DFT results

| Formula | Space group | Case | Functional | Theoretical largest gap near E$_{F}$ [eV] | Theoretical energy gap between occupied and unoccupied states [eV] |
|---|---|---|---|---|---|
| CoPtF$_{6}$ | R$\bar{3}$ | Ga$_{Co}$, substituted fraction x = 1/4 | DFT (r2SCAN) | 0.580 | 0.000 |
| Fr$_{2}$MoAgBr$_{6}$ | Fm$\bar{3}$m | Cs$_{Fr}$, substituted fraction x = 1/8 | OFR2 | 0.796 | 0.796 |